Calculated properties

According to DFT-r2SCAN, silicon and titanium co-doped HfO2, monoclinic P21/c polymorph, 6.25% and 6.25% of cation sites respectively (stress-free, one quasi-random Hf28Si2Ti2O64 cell) (remark: not checked against measurements; the polar phase is strongly distorted; a more distorted form of the stress-free monoclinic phase is lower) has an energy difference from the polar Pca2_1 phase, E − E(Pca2_1) of -38.7 meV per formula unit.

According to r2SCAN-D4/SMD//B3LYP-D4, the aqueous cleavage of the Si-Si bond of Si(SiH3)(OH)2-SiH3 (a cluster model of silicon) by HF2⁻ (no further explicit waters, etchant at 1 mol/L, associative path) (remark: this method missed its lab check; with so few waters the separated reactants lie too high, so the etchant seems too reactive) has a free energy of the pre-reaction complex with respect to the isolated reactants at 25 °C of -12.2 kJ/mol, a ΔG_TS1 relative to the sum of the isolated reactants (Si–F bond making, T = 25 °C) of 23.8 kJ/mol, a G_rel of the intermediate (adduct, 25 °C, separated reactants as reference) of 10.6 kJ/mol, a Gibbs free energy change from the separate reactants to transition state 2 (Si–Si bond rupture with 2 H transfers) at 25 °C of 32.8 kJ/mol and a G_rel of the product complex (25 °C, reference: infinitely separated reactants) of -129.7 kJ/mol.

According to DD-RSH-CAM, an Au-on-Hf substitution in hafnon (HfSiO4) has an emission FWHM at 300 K for electron capture in charge state -1 of 0.83 eV.

According to r2SCAN with half a core hole, an O atom (neighbours Ga at 1.81 Å (which has 4 O), In at 2.14 Å (6 O), In at 2.21 Å (5 O); 3.12 Å from the defect) at an O vacancy (charge 0; the missing O was bonded to 1 In, 1 Ga and 2 Zn; nearest metals Ga at 1.7 Å, Zn at 2.0 Å, In at 2.4 Å, Zn at 2.5 Å and Ga at 3.2 Å) in amorphous InGaZnO_x (In/Ga/Zn molar ratio 3/2/1) (remark: such values missed their lab check; a learned potential made the glass) has an O K-edge absorption onset shift relative to the same atom without the defect of -0.64 eV and an E_centroid(with defect) − E_centroid(without defect) for the same atom's O K-edge absorption of 0.10 eV.

According to rev-vdW-DF2//r2SCAN+rVV10, the reaction O(g) → O(surface) on initially clean ZrN(100) after adsorption of 19.1 O atoms per nm² (0.84 nm² cell) (remark: not checked against measurements; a rebuilt layer, which a real surface needn't reach; the slab may be too thin) has an avg. reaction energy, zero to current coverage of -6.49 eV.

According to ωB97M-V/C-PCM//B3LYP-D4, the aqueous cleavage of the Si-Si bond of SiF3-SiH2PH2 (a cluster model of phosphorus-doped silicon) by water (3 further explicit waters, in pure water, associative path) (remark: this method missed its lab check; the change with temperature is unreliable) has a log10(k_Eyring/s⁻¹) per bond at 80 °C in pure water of -3.5 and a log10(k_Eyring/s⁻¹) per bond at 160 °C in pure water of -2.0.

According to DFT-PBEsol, Sr:HfO2, tetragonal P42/nmc, 3.12% cation-site substitution with 1.56% compensating and 1.56% additional uncompensated O-site vacancies (stress-free, one quasi-random Hf31SrO62 cell) (remark: not checked against measurements; the tetragonal cell is distorted, and is tetragonal only on average) has a tr(ε_∞)/3 of 5.28.

According to HSE06 ΔSCF on r2SCAN+rVV10 geometries, a C atom (bonded to O and 2 C, and to O of the surface) of intact adsorbed hexafluoroacetylacetone (enol) on bixbyite In2O3 exposing an adsorbate-free (111) plane (coverage 0.56 per nm²) (remark: not checked against measurements) has a C 1s ΔBE (ref. C in gas-phase hfacH, bonded to O and 2 C, bonds to non-H atoms 1.23, 1.43 and 1.54 Å) of -0.99 eV.

According to DFT-HSE06, In on Hf's site next to Mg on Hf's site in monoclinic HfO2 (space group P21/c) (in its lowest form at each charge) (remark: not checked against measurements) has a formation energy change ΔE_form at the VBM for defect charge -1 and a -1.5% hydrostatic change in cell volume of 64 meV, a formation energy change ΔE_form at the VBM for defect charge -1 and a +1.5% hydrostatic change in cell volume of -30 meV, a strain-induced shift in formation energy under -2% in-plane biaxial strain on (001), q = -1, E_F = E_VBM of 102 meV, a strain-induced shift in formation energy under +2% in-plane biaxial strain on (001), q = -1, E_F = E_VBM of -144 meV, a ΔE^f (q = -1, E_F = E_v, σ ∥ [100], ε = -1%) of 81 meV and a ΔE^f (q = -1, E_F = E_v, σ ∥ [100], ε = +1%) of -77 meV.

According to DLPNO-CCSD(T)/CBS//B3LYP-D4 plus ωB97M-V/SMD solvation, the transformation of S(O)2(OH)(OOH) plus Si(OH)3(GeH3) into H2SO4 plus Si(OH)3(OGeH3) under aqueous conditions (undissociated molecules at 1 mol/L in pure water, no explicit solvent) (remark: checked against only a few measurements) has a reaction Gibbs energy Δ_rG at 25 °C of -497.0 kJ/mol.

According to PBEsol on rescaled r2SCAN geometries, a self-supporting film (orientation (111), thickness 0.87 nm) of orthorhombic TiSi2 (space group Fddd) (with a the shortest axis and c the longest, 14 atomic layers, both faces Si-terminated and cut 0.28 Å above the next Si layer, with 4.4 F atoms/nm² adsorbed in an ordered layer on the top face) has a DOS(E_F) normalised by the number of atoms in the conductor of 0.392 states/(eV atom).

According to DFT-HSE06, interstitial B in tetragonal ordered Mg0.5Zn0.5Se (space group P-4m2) (an ordered alloy) has a nearest-neighbor B-Se distance (charge state +3) of 2.10 angstrom, a nearest-neighbor B-Zn distance (charge state +1) of 1.95 angstrom, a nearest-neighbor B-Se distance (charge state 0) of 1.88 angstrom and a nearest-neighbor B-Se distance (charge state -1) of 1.95 angstrom.